First-principles data

Q: What does HSE give for Sc2Co3Al [P63/mmc]?
A: The theoretical VBM–CBM gap is 0.00 eV.

Q: What does r²SCAN+D4 give for FrK2As [Fm-3m]?
A: The theoretical VBM–CBM gap is 1.15 eV.